Calculated properties

At the hybrid DFT (HSE06) level, a (01-12)-oriented rhombohedral CrMoF6 surface (R-3) (F termination above 2 F, from the bulk band edges) shows an electron affinity of 5.1 eV.
At the hybrid DFT (HSE06) level, a (0001)-oriented hexagonal Sr6GaN5 surface (P6_3/mcm) (a half layer of Sr termination above GaN3, from the bulk band edges) (remark: The ionisation energy lies outside the usual range, so it may be wrong) shows an electron affinity of 0.4 eV.
At the r2SCAN+rVV10 level, the (11-1) surface of Li2SnSe3 (Cc) (ending in half a plane of Se over 2 Li, from the bulk band edges) shows an electron affinity of 4.1 eV.
At the hybrid DFT (HSE06) level, the (001) surface of K2CdSb(SH)S3 (P-1) (ending in K over Sb, from the bulk band edges) shows an electron affinity of 1.4 eV.